Calculated properties

α-cristobalite SiO2(101) with single silanols (one OH per surface Si) at 4.9 per nm², reaction O-H* + SbI3 → O-SbI2* + HI (first ligand exchange), surface cell area 1.63 nm²
functional: ωB97M-V//r2SCAN+rVV10 with a CCSD(T) cluster correction
remark: r2SCAN+rVV10 missed its lab check on barriers; a higher saddle may lie on the way
E_a from the adsorbed state: 1.22 eV
transition-state energy relative to the separated reactants: 0.40 eV
reverse barrier from the adsorbed products: 0.36 eV
overall reaction barrier, maximum energy rise from any state to a subsequent state, including product desorption: 1.22 eV

Ge(110) with a monolayer of F (one on each outermost Ge atom), etch step (*Ge)(*GeF)2GeF + HF(g) → (*GeF)2GeF2 + *GeH (HF breaking the Ge-Ge back bond), 1.36 nm² supercell
functional: HSE06-D3(BJ)//r2SCAN+rVV10 with a ωB97M-V cluster correction
remark: r2SCAN+rVV10 missed its lab check on barriers
E_a (from the adsorbed state): 1.58 eV
transition-state energy relative to the separated reactants: 1.26 eV
backward barrier: 1.16 eV
ΔE‡_overall (maximum of E_j − E_i with state j after state i): 1.58 eV